Q: What does r2SCAN give for trigonal LaK3Sb2O6 (P-3m1, trigonal)?
A: The potassium 3p occupation number per atom is 6.0, the band center ε_3p − E_VBM of occupied K states is -12.51 eV, the lanthanum 5d occupation number per atom is 1.2, the band center ε_5d − E_VBM of occupied La states is -2.43 eV, the lanthanum 4f occupation number per atom is 0.3 and the band center ε_4f − E_VBM of occupied La states is -1.65 eV.

Q: What does r2SCAN give for tetragonal In3Sc2La (P4/mmm, tetragonal)?
A: The lanthanum 5d occupation number per atom is 2.3, the occupied La 5d band center relative to the Fermi level is -1.77 eV, the lanthanum 4f occupation number per atom is 0.2, the occupied La 4f band center relative to the Fermi level is -0.99 eV, the scandium 3d occupation number per atom is 1.8 and the occupied Sc 3d band center relative to the Fermi level is -1.66 eV.

Q: What does r2SCAN give for SrIn4Ga (Cmcm)?
A: The gallium 4p occupation number per atom is 2.2 and the occupied Ga 4p band center relative to the Fermi level is -3.55 eV.

Q: What does r2SCAN give for hexagonal Zn3ZrSc5 (P63/mcm, hexagonal)?
A: The scandium 3d occupation number per atom is 2.0, the occupied Sc 3d band center relative to the Fermi level is -1.11 eV, the zirconium 4d occupation number per atom is 3.4, the occupied Zr 4d band center relative to the Fermi level is -1.21 eV, the zinc 3d occupation number per atom is 9.9 and the occupied Zn 3d band center relative to the Fermi level is -6.91 eV.